## O vacancy close to the o-HfO2(100)/a-SiO2 heterointerface, 5.0 Å into the amorphous SiO2 from interface 1, total charge 0, reaction: Si-Si + H2 → Si-H + H-Si
RPBE results
remark: one path at one site in one model; may include a change elsewhere in the stack; not checked against measurements
initial-state energy on the reaction path, measured from the bare neutral site and isolated H2: 0.18 eV
energy of the transition state with respect to the neutral site plus free H2: 2.31 eV
ΔEFS vs. neutral site + H2(g): -0.45 eV